Calculated properties

- the reaction AlH(N(CH3)2)2* → AlH(N(CH3)2)* + N(CH3)2* on Al/Co-terminated CoAl(110): RPBE//rev-vdW-DF2 (remark: this method puts whole depositions too far uphill) ΔE of reaction with adsorbates at infinite separation 0.06 eV
- the reaction CH3C(C)CHCC* → CH3C(C)CHC* + C* on Ru(0001) precovered with 11.8 O per nm², 1.02 nm² cell: RPBE//rev-vdW-DF2 (remark: not checked against measurements) ΔE of reaction with adsorbates at infinite separation 0.61 eV
- amorphous InGaZnO4, reaction Ga-O + H2 → Ga-H + H-O of one molecule with one Ga-O bond, at one 1.86 Å bond picked as typical, with the attacked Ga bonded to 4 O, and the leaving O to 2 Ga, 1 Zn and 1 In at angles of 83°, 98° and 116° to the bond: r2SCAN on r2SCAN+rVV10 geometries (remark: the same calculation in r2SCAN+rVV10 missed its lab check on reaction energies; a learned potential made the glass; other bonds change too; the search is unsure in glasses with a metal; reducing the cations instead may be far more favourable; the attacked bond doesn't fully break) reaction energy relative to the gas-phase molecule and the pristine glass (negative = exothermic) 0.73 eV
- amorphous SiO$_2$ film surface with an areal OH density of 4.1/nm², reaction O-[C5H13O2Si]* + HfCp(NMe2)3 → O-Hf(C5H5)(NMe2)2* + [C5H13O2Si]NMe2 (HfCp(NMe2)3 = (cyclopentadienyl)tris(dimethylamido)hafnium) at a full inhibitor layer of trimethoxy(propyl)silane (bound by Si(nPr)(OMe)3 + H* → SiC5H13O2* + CH4O; 2.8 per nm²), less one molecule per cell,, in-plane cell area 1.45 nm²: optB88-vdW//r2SCAN+rVV10 (remark: not checked against measurements; one patch of a glass that a learned potential made; the separated products may be too high; the slab has a lower form) ΔE, separated reactants → separated products 0.03 eV
- dissociation step *HCOOH → *HCO + *OH on F/Mo(110) with 7.1 F atoms per nm² already on the surface, slab cell with a surface area of 1.12 nm²: r2SCAN+rVV10//rev-vdW-DF2 (remark: not checked against measurements; the layer rearranges into a higher form than its reference, and a lower one may exist) ΔE of reaction with adsorbates at infinite separation -1.19 eV
- AlCl$_2$(a) → AlCl(a) + Cl(a) on the Al-terminated (110) face of Al$_3$Ti: RPBE//rev-vdW-DF2 (remark: this method puts whole depositions too far uphill) ΔE of reaction with adsorbates at infinite separation 0.27 eV
- F-terminated α-Al$_2$O$_3$(0001) (15.3 F/nm²), ligand transfer F* + SiCl2(CH3)2 → Cl* + SiFCl(CH3)2, which hands Cl to a top Al atom (originally bonded to 3 O and 3 F), 1.37 nm² slab cell: ωB97M-V//r2SCAN+rVV10 (remark: not checked against measurements; a surface atom is also pulled from its site; the product has a lower form) E$_{rxn}$, isolated reactants to isolated products 2.73 eV, E$_{des}$(product) 1.39 eV
- a-Si$_3$N$_4$ with 4.3 NH$_2$/nm² and 4.3 NH/nm², etch step (*N)2SiF2 + H2O(g) → (*N)SiF2(OH) + *NH (H2O breaking the Si-N back bond; once the site has reacted with 1 HF; the site also has a dative bond to *NH), at the Si that starts bonded to F at 1.64, F at 1.68, N at 1.86, N at 1.96 and N at 1.97 Å, whose 1.96 Å bond breaks, 1.16 nm² cell: HSE06-D3(BJ)//r2SCAN+rVV10 (remark: not checked against measurements; its edge-sharing tetrahedra may be unusually reactive; one patch of a glass that a learned potential made; one site of one small amorphous model; other bonds change too; the surface is metastable, as it has a lower form) E(product) − E(separated reactants) -1.51 eV
- the reaction SiH4* → SiH3* + H* on Si-terminated TiSi(210) (axes b < c < a): rev-vdW-DF2 (remark: not checked against measurements) ΔE of reaction with adsorbates at infinite separation -0.07 eV
- amorphous HfO$_2$ film surface with an areal OH density of 6.7/nm², reaction O-H* + HfCl4 → O-HfCl3* + HCl at a full inhibitor layer of acetylacetone (enol) (bound by Hacac + OH* → C5H7O2* + H2O; 3.3 per nm²), in-plane cell area 1.19 nm²: HSE06-D3(BJ)//r2SCAN+rVV10 (remark: not checked against measurements; one patch of a glass that a learned potential made) ΔE$_{rxn}$ (separated reactants → adsorbed products) -0.76 eV, ΔE, separated reactants → separated products -0.26 eV
- Hf(NH)I$_4$* dissociation to Hf(NH)I$_3$* + I* on the HfN(100) surface exposing both Hf and N: RPBE//rev-vdW-DF2 (remark: this method puts whole depositions too far uphill; the program warned about an electronic state) ΔE of reaction with adsorbates at infinite separation -0.89 eV
- splitting of chemisorbed SiFCH3 into adsorbed SiCH3 and a fluorine adatom on Si-terminated CoSi2(111): optB88-vdW//rev-vdW-DF2 (remark: not checked against measurements) ΔE of reaction with adsorbates at infinite separation 0.28 eV
- the reaction CH3N(CH3)CH2CHN(CH2)CH3* → CH3N(CH3)CH2CN(CH2)CH3* + H* on Si-terminated NiSi2(111): optB88-vdW//rev-vdW-DF2 (remark: not checked against measurements) ΔE of reaction with adsorbates at infinite separation -0.12 eV
- clean (100) surface of TiN, reaction MoO2Cl2 → MoO2Cl* + Cl* at a full inhibitor layer of diethyl sulfide (bound by Et2S → C2H5S* + C2H5*; 2.2 per nm²), less one molecule per cell,, in-plane cell area 1.78 nm²: rev-vdW-DF2//r2SCAN+rVV10 (remark: not checked against measurements) ΔE$_{rxn}$ (separated reactants → adsorbed products) -3.32 eV
- amorphous La2Si2O7, reaction Si-O + H2O → Si-OH + H-O of one molecule with one Si-O bond, at one 1.59 Å bond picked as typical, with the attacked Si bonded to 4 O, and the leaving O to 1 Si and 2 La at angles of 95° and 119° to the bond: r2SCAN+rVV10 (remark: this method missed its lab check on reaction energies; a learned potential made the glass; other bonds change too; the search is unsure in glasses with a metal; the attacked bond doesn't fully break) reaction energy relative to the gas-phase molecule and the pristine glass (negative = exothermic) 0.60 eV
- dissociation of Al(iPr-AMD)(C$_2$H$_5$)$_2$* into Al(C$_2$H$_5$)$_2$* and iPr-AMD* on the Al/Ni-terminated NiAl(110) surface, iPr-amd: N,N'-diisopropylacetamidinate: r2SCAN+rVV10//rev-vdW-DF2 (remark: this method puts whole depositions too far uphill) ΔE of reaction with adsorbates at infinite separation -0.39 eV
- the reaction IrCl3* + AlH2* → AlH2Cl* + IrCl2* on Ir(111): r2SCAN+rVV10//rev-vdW-DF2 (remark: this method puts whole depositions too far uphill; a bond is so stretched that an adsorbate may be little more than its pieces) ΔE of reaction with adsorbates at infinite separation -1.48 eV
- the reaction CH3N(CH2)CH3* → N(CH3)2* + CH2* on Al-terminated θ-CuAl2(001): r2SCAN+rVV10//rev-vdW-DF2 (remark: not checked against measurements) ΔE of reaction with adsorbates at infinite separation -1.21 eV
- the reaction CHCHCHCCH* → CHCHCH* + CHC* on Si-terminated TaSi2(10-12): optB88-vdW//rev-vdW-DF2 (remark: not checked against measurements) ΔE of reaction with adsorbates at infinite separation -0.75 eV
- splitting of Al(CH$_3$)$_3$Cl* into Al(CH$_3$)$_2$Cl* and CH$_3$* on Al-terminated γ-TiAl(110): optB88-vdW//rev-vdW-DF2 (remark: this method puts whole depositions too far uphill) ΔE of reaction with adsorbates at infinite separation -0.41 eV
- GaN(0001)-(2×2) with N_ad atoms on an otherwise H-covered surface, reaction Cl* + H* → HCl(g) (recombinative desorption) at an adatom and the nearest rest atom (N-H and Ga-Cl), in-plane supercell area 1.05 nm²: rev-vdW-DF2//r2SCAN+rVV10 (remark: not checked against measurements) energy change of reaction, final state = separated products 4.23 eV
- SiH$_3$F* → SiH$_3$* + F* on the Mo/Si-terminated (110) surface of tetragonal MoSi$_2$: r2SCAN+rVV10//rev-vdW-DF2 (remark: not checked against measurements) ΔE of reaction with adsorbates at infinite separation 0.51 eV
- dissociation of Ta(NH$_3$)Br$_2$* into Ta(NH$_2$)Br$_2$* and H* on N-terminated ε-TaN(10$\bar{1}$1): rev-vdW-DF2 (remark: this method puts whole depositions too far uphill) ΔE of reaction with adsorbates at infinite separation -1.27 eV
- the reaction cyclo[CCHCH2CH2CHCHCHCH]* → cyclo[CCHCH2CHCHCHCHCH]* + H* on Si-terminated IrSi(011) (axes b < a < c): optB88-vdW//rev-vdW-DF2 (remark: not checked against measurements) ΔE of reaction with adsorbates at infinite separation 0.26 eV
- F-terminated Si(110) (one F per surface Si atom), etch step (*Si)SiF3 + HF(g) → *SiH + SiF4(g) (HF breaking the last Si-Si back bond; once the site has reacted with 2 F2), A$_{cell}$ = 1.25 nm²: RPBE//r2SCAN+rVV10 (remark: not checked against measurements; may include the relief of strain in an etched pit) E(separated products) − E(separated reactants) -3.64 eV, energy of the adsorbed products relative to the separated reactants -3.15 eV, E$_{des}$ of the gaseous product -0.49 eV
- clean Si0.75Ge0.25(001)-2×1, strained to the lattice of Si (−1.0%), reaction GeH4(g) → GeH3* + H* (dissociative adsorption; GeH3 goes to the Ge atom and H to the Si atom) at the two atoms of one dimer (bare Si and bare Ge), 2.36 nm² cell: r2SCAN+rVV10 (remark: not checked against measurements; one random arrangement of the alloy; other bonds change too; the product isn't quite the equation's) energy of the product relative to the separated reactants -2.14 eV
- CH$_3$CH$_2$CH$_3$* → CH$_3$CH$_2$CH$_2$* + H* on Si-terminated HfSi(210) (b < c < a): optB88-vdW//rev-vdW-DF2 (remark: not checked against measurements) ΔE of reaction with adsorbates at infinite separation 0.64 eV
- bare (110) face of tungsten, reaction Ru(tmm)(CO)3 → Ru(CO)3* + tmm* (Ru(tmm)(CO)3 = tricarbonyl(trimethylenemethane)ruthenium), in-plane cell area 1.13 nm²: optB88-vdW//r2SCAN+rVV10 (remark: not checked against measurements) E(adsorbed products) − E(separated reactants), with the surface annealed -5.16 eV
- conversion of the ring species cyclo[CH(CH$_2$CH$_3$)CH$_2$CH$_2$CH$_2$CH$_2$]* to cyclo[C(CH$_2$CH$_3$)CH$_2$CH$_2$CH$_2$CH$_2$]* with release of H* onto Ni(111): rev-vdW-DF2 (remark: not checked against measurements) ΔE of reaction with adsorbates at infinite separation 0.45 eV
- reaction Al(C2H5)(EtCp)* → Al(EtCp)* + C2H5* on Al/Ir-terminated IrAl(110): optB88-vdW//rev-vdW-DF2 (remark: this method puts whole depositions too far uphill) ΔE of reaction with adsorbates at infinite separation 0.05 eV
- CHOH* → CH* + OH* on Si-terminated RhSi(011) (MnP-type, b < a < c): RPBE//rev-vdW-DF2 (remark: not checked against measurements) ΔE of reaction with adsorbates at infinite separation -0.81 eV
- hydroxylated tetragonal SrTiO3(001), SrO-ended, with 3.3 OH that bridge two Sr and 3.3 lattice OH per nm², etch step HCl(g) → Cl (on 2 Sr) + H (on 1 OH) (HCl splitting its H-Cl bond, starting over Sr and O), 1.21 nm² slab cell: HSE06-D3(BJ)//r2SCAN+rVV10 (remark: not checked against measurements; the surface is metastable, as it has a lower form) E(product) − E(separated reactants) -1.81 eV, energy of reaction ΔE$_r$ for the same dissociation to the most energetically favorable product found (referenced to separated reactants, bonding not necessarily as written) -2.22 eV